DFT results

[DFT (PBEsol)] WGeSi (I4mm), (110)-oriented surface, 11.5 Å thin film: surface energy = 2.3 J/m2